[LDA] TiZrSe₂Te₂ (P2/m), 2D sheet, 1 monolayer: electron work function = 5.3 eV
[LDA] Al2C (P-3m1), (11-20) surface, 7.7 Å film: electron work function = 4.7 eV
[HSE06] FeCo2Al3 (P4/mmm), (101) surface, 10.7 Å film: electron work function = 4.4 eV
[r2SCAN+rVV10] CrRbSe₂(112̄0) slab (R3̄m), slab thickness = 3.8 Å: electron work function = 3.5 eV
[PBEsol] InSn (I41/amd), (110) surface, 3.4 Å film: electron work function = 4.1 eV
[r²SCAN] Si₅C₃(112̄0) slab (P3m1), slab thickness = 4.8 Å: electron work function = 4.7 eV
[optB88-vdW] AlZn₂Y₃Mg₃, thin (101̄0)-oriented layer, roughly 13 angstroms thick, using the ordered phase's crystallographic axes, outermost yttrium atoms replaced by lanthanum (remark: doubtful: the cells may differ in a second way, such as a distortion that only some of them made, so their differences needn't come from the stated change): electron work function = 2.9 eV
[v2-sregTM] NiMoTi₂(1 1 0) slab (P4/mmm), slab thickness = 6.6 Å: electron work function = 4.5 eV
[OFR2] lanthanum titanium trioxide(1 0 0) slab (C2/m), slab thickness = 13.1 Å: electron work function = 1.6 eV
[HSE06] Pt3O4 (Pm-3n), (111) surface, 8.1 Å film: electron work function = 5.9 eV
[MS-B86bl] SnNb(0 1 0) slab (Cmcm), slab thickness = 10.2 Å: electron work function = 4.4 eV
[r2SCAN+rVV10] MnSeTe (P3m1), 2D sheet, thickness of 2 layers (remark: doubtful): electron work function = 4.8 eV
[r²SCAN] hafnium nitride(101̄0) slab (P6₃/mmc), slab thickness = 5.4 Å: electron work function = 4.0 eV; vs measured: HfN (Fm-3m): work function 3.7 eV
[r²SCAN] Zr₂HfSe₂Te₄ (Cm), 2D sheet, thickness of 2 layers: electron work function = 5.0 eV
[r2SCAN+rVV10] Sn₃Y₄La₂O₂(1 0 1) slab (I4/mmm), slab thickness = 4.6 Å: electron work function = 2.8 eV
[PBEsol] Sn₂Ag₄Ba₃(0 0 1) slab (C2/m), slab thickness = 9.3 Å: electron work function = 3.5 eV
[PBEsol] PtHoSi(1 0 0) slab (Pnma), slab thickness = 3.5 Å: electron work function = 2.6 eV
[WC] AlGa₂Sr₂(0 1 0) slab (C2/m), slab thickness = 9.2 Å: electron work function = 2.5 eV
[r²SCAN] AgRhTi₄, thin (110)-oriented layer, roughly 8 Å in thickness, outermost Rh sites occupied by Au: electron work function = 4.1 eV
[PBEsol] Al₈W₃, thin (100)-oriented layer, thickness ≈ 13 Å, indexed as {320} in the underlying tetragonal cell, Ti substituted for the outermost Al: electron work function = 3.6 eV
[PBEsol] InZrSc, thin (100)-oriented layer, thickness ≈ 8 Å: electron work function = 3.2 eV
[r²SCAN] Ga₃NbTi₄(1 0 0) slab (I4/mmm), slab thickness = 10.9 Å: electron work function = 4.5 eV
[BEEF-vdW] ReGa3 (P42/mnm), (100) surface, 9.7 Å film: electron work function = 4.5 eV
[r²SCAN] Mg5MnPt6 (Immm), (001) surface, 6.2 Å film: electron work function = 4.2 eV